Calculated properties

bixbyite In<sub>2</sub>O<sub>3</sub>, oxygen-site selenium (Se<sub>O</sub>), charge state +4, Se relaxed off-center, resembling an interstitial–vacancy pair, free-carrier scattering neglected / PBEsol (partly with r2SCAN force constants) + T-matrix and Boltzmann transport (remark: the same calculation in r2SCAN missed its lab check on dopants that give free carriers; the defect's scattering is probably a little low; rough, as it's largely extrapolated to long waves) / k<sub>L</sub> (300 K, defect conc. 1e21 cm⁻³) 3.19 W m⁻¹ K⁻¹
amorphous InGaZnO_x (In/Ga/Zn molar ratio 1/2/1), O atom (bonded to 2 Ga and 1 Zn; 3.45 Å from the defect) at an O vacancy (charge +2; the missing O was bonded to 1 In, 1 Ga and 2 Zn; nearest metals Ga at 2.5 Å, In at 2.6 Å, Zn at 2.6 Å, Zn at 3.4 Å and Ga at 3.5 Å) / r2SCAN (remark: not checked against measurements; a learned potential made the glass; without the cell's charged background, about 0.2 eV higher per unit of positive charge; with the core hole its sign may differ) / O 1s XPS binding energy shift (initial-state approximation) referenced to the mean of all O sites in the defect-free film 0.35 eV / change in the atom's initial-state O 1s binding energy on introducing the defect 0.67 eV
TS of the protolysis SnCl<sub>4</sub>(g) + CH<sub>3</sub>CH(CH<sub>3</sub>)OH(g) → Sn(CH<sub>3</sub>CH(CH<sub>3</sub>)O)Cl<sub>3</sub>(g) + HCl(g), on the singlet potential energy surface / ωB97X-D3(BJ) / r(H–Cl) for the bond being formed 1.44 Å / Mayer bond order between the bond-forming H and Cl atoms 0.66
bare Ru(0001), ordered monolayer of the phosphonic acid C12H27O3P (R-PO(OH)2 → RPO3H* + ½ H2, R = dodecyl), 4.54 molecules per nm², 2 per cell / rev-vdW-DF2 (remark: this kind of calculation missed its lab check) / film thickness from the topmost atom of the uncoated substrate to the topmost atom of the monolayer, ignoring hydrogen 14.7 Å
amorphous In-Ga-Zn oxide (In:Ga:Zn = 4:2:3), O atom (neighbours In at 2.08 Å (which has 5 O), Zn at 2.17 Å (4 O), In at 2.17 Å (5 O), In at 2.23 Å (6 O); 2.51 Å from the defect) at an O vacancy (charge 0; the missing O was bonded to 1 In, 1 Ga and 2 Zn; nearest metals Ga at 1.5 Å, Zn at 1.7 Å, Zn at 2.1 Å, In at 2.4 Å and Zn at 3.4 Å) / r2SCAN ΔSCF (remark: not checked against measurements; a learned potential made the glass) / O 1s core-level binding energy shift relative to the O average in the defect-free film 0.03 eV
the reaction TiO* → Ti* + O* on N/Ti-terminated TiN(100) / rev-vdW-DF2 / Ti-O bond length in the transition state (breaking bond) 4.01 Å / TS imaginary mode frequency with a frozen slab (absolute value) 78 cm⁻¹ / net Bader charge of the adsorbate at the transition state -0.31 e / ΔZPE‡ (forward) -0.02 eV
the reaction H2* → 2 H* on Al/Co-terminated CoAl(110) precovered with 7.7 CH3 per nm², 0.91 nm² cell / rev-vdW-DF2 (remark: this method missed its lab check on clean surfaces' barriers) / E<sub>TS</sub> − E(separately adsorbed products) 2.05 eV / TS energy vs. gas-phase reactant 1.13 eV
adsorbate-free Pt(111), etch step XeF2(g) → F (on 1 Pt) + XeF (on 1 Pt) (XeF2 breaking its Xe-F bond), cell area 1.07 nm² / r2SCAN+rVV10 (remark: not checked against measurements; a structure isn't fully relaxed; its electronic state is in doubt) / barrier height measured from the adsorbed state 0.05 eV / transition-state energy relative to the separated reactants -0.45 eV / reverse activation energy 1.00 eV / effective barrier, defined as the largest rise from any state to a later state 0.05 eV